First-principles data

| compound | case | theory | remark | result |
|---|---|---|---|---|
| α-Ga<sub>2</sub>O<sub>3</sub> | Cu<sub>Ga</sub> defect, neutral, 2 unpaired electrons, 1e20 defects/cm³ | HSE06 (partly with r2SCAN force constants) + T-matrix and Boltzmann transport | the same calculation in r2SCAN missed its lab check; leaves out scattering by the defect's spin or reorientation | κ<sub>lat</sub> perpendicular to c at 300 K 14.0 W/(m K); lattice thermal conductivity along the c axis at 300 K 15.4 W/(m K) |
| 4H-SiC | Li<sub>C</sub> defect, 4H polytype, quasi-cubic (k) C site, charge +1, Li relaxed off the site, like an interstitial beside a vacancy, no free-carrier scattering, 1e20 defects/cm³ | HSE06 (partly with r2SCAN force constants) + T-matrix and Boltzmann transport | the same calculation in r2SCAN missed its lab check on dopants that give free carriers; the defect's scattering is probably a little low; from a small supercell, whose images affect the defect strongly | mean phonon scattering rate at 2 THz due solely to defect-induced IFC changes 1.3 ns⁻¹; mean phonon scattering rate at 3 THz due solely to defect-induced IFC changes 9.6 ns⁻¹; mean phonon scattering rate at 4 THz due solely to defect-induced IFC changes 59 ns⁻¹; mean phonon scattering rate at 6 THz due solely to defect-induced IFC changes 260 ns⁻¹; mean phonon scattering rate at 8 THz due solely to defect-induced IFC changes 160 ns⁻¹; mean phonon scattering rate at 12 THz due solely to defect-induced IFC changes 170 ns⁻¹ |